Simulation summary

With r2SCAN+rVV10, we obtain for a gain peak (mostly the antisymmetric C-H stretch of CH3 bonded to Si) in the infrared difference spectrum (after less before, reacting groups only, field normal to the surface, 20 cm-1 line width) of the step SiH3CH3(g) → SiH2CH3* + H* (at the two atoms of one dimer (bare Ge and bare Ge)) on H/Si(001)-(2×1) (fully covered apart from the reacting sites) (2.4 nm² cell) (remark: not checked against measurements; the product may have lower forms) an infrared intensity gained (per cell, as that of one line of the same height) of 3.5 km/mol.